Simulation summary

SrNiSi3 in I4mm, r2SCAN structure / PBEsol / vF (Fermi-surface average) 7.05 ×10⁵ m/s